| crystal | space group | case | method | result |
|---|---|---|---|---|
| Na2Ga2OSe3 | C2, monoclinic | - | DFT (r2SCAN) | lowest q = 0 optical phonon frequency ν_opt (minus sign if imaginary) 64.43 cm-1; mean high-frequency relative permittivity 4.713; n_avg (long-wavelength limit, mean over directions) 2.171 |
| AlB2-type CaSi2 | P6/mmm | at 2.5 GPa | DFT (LDA) | lowest q = 0 optical phonon frequency ν_opt (minus sign if imaginary) -51.19 cm-1 |
| Pb3SnSTe3 | R3m, rhombohedral | ε = +2% along [0001], all other strain components zero | DFT (r2SCAN) | lowest q = 0 optical phonon frequency ν_opt (minus sign if imaginary) 28.09 cm-1 |
| AlCl3 | R-3 | at 3 GPa | vdW-DF2 | lowest q = 0 optical phonon frequency ν_opt (minus sign if imaginary) 124.6 cm-1 |
| Ta4Mo | R-3m | +2.25% uniaxial strain along [11-20], other dimensions held | SevenNet-l3i5 (machine-learned potential) | lowest q = 0 optical phonon frequency ν_opt (minus sign if imaginary) 86.88 cm-1 |
| RhAg2CuAl4 | P3m1, trigonal | - | SevenNet-0 (machine-learned potential) | lowest q = 0 optical phonon frequency ν_opt (minus sign if imaginary) 10.28 cm-1 |
| AgCu5 | P4/mmm, tetragonal | at 20 GPa | HISS | lowest q = 0 optical phonon frequency ν_opt (minus sign if imaginary) 93.57 cm-1 |
| TiMo2TaSi4 | Pmm2, orthorhombic | +3% strain applied along the [010] axis | DFT (r2SCAN) | lowest q = 0 optical phonon frequency ν_opt (minus sign if imaginary) 88.33 cm-1 |
| MgAgCl3 | R-3, rhombohedral | +4.5% equibiaxial strain in (0001) | DFT-PBEsol | lowest q = 0 optical phonon frequency ν_opt (minus sign if imaginary) 25.47 cm-1; mean high-frequency relative permittivity 3.510; n_avg (long-wavelength limit, mean over directions) 1.873; Δn (ne − no) -0.101 |
| YZr2N3 | P-3m1, trigonal | - | DFT (r2SCAN) | lowest q = 0 optical phonon frequency ν_opt (minus sign if imaginary) 138.9 cm-1 |
| AsFCl2 | Cm, monoclinic | - | rVV10 | lowest q = 0 optical phonon frequency ν_opt (minus sign if imaginary) 63.83 cm-1 |
| Na2HgBr2I2 | P1, triclinic | - | hybrid DFT (HSE06) | lowest q = 0 optical phonon frequency ν_opt (minus sign if imaginary) 26.87 cm-1 |
| Au2Pt | Immm, orthorhombic | - | MACE-MPA-0 (machine-learned potential) | lowest q = 0 optical phonon frequency ν_opt (minus sign if imaginary) 71.66 cm-1 |
| MgAg2SiSe4 | I-42m, tetragonal | -3% strain applied along the [001] axis | hybrid DFT (HSE06) | lowest q = 0 optical phonon frequency ν_opt (minus sign if imaginary) 42.07 cm-1 |
| Sr2PtCu3 | R-3m, rhombohedral | - | DFT-PBEsol | lowest q = 0 optical phonon frequency ν_opt (minus sign if imaginary) 81.15 cm-1; basal-plane ρe-ph at 300 K 46.93 uOhm cm; c-axis electron-phonon resistivity at 300 K 33.89 uOhm cm; λ 0.376; conduction-electron mean free path at 300 K 5.425 nm |
| Ti2SSe3 | P-1, triclinic | - | rVV10 | lowest q = 0 optical phonon frequency ν_opt (minus sign if imaginary) 31.04 cm-1 |